Formula & Space group & System & Theory & V/N [A^3/atom] \\
\hline
CH$_7$P$_7$O$_4$ & Pc, No. 7 & +2% biaxial strain in the (100) plane & rVV10 & 15.1 \\